Simulation summary

Compound, Symmetry, System, Functional, Calculated smallest direct gap [eV]
MgLa2ZrO6, C2/m, -, DFT-HSE06, 5.792
rhombohedral yttrium gallium selenide YGaSe3, R3m, -, SCAN0, 2.020
monoclinic yttrium niobium sulfide YNbS4, C2/c, -, TPSS, 0.570
rhombohedral gallium scandium aluminum nitride Ga2Sc2AlN5, R3m, at 6 GPa, DFT-HSE06, 2.550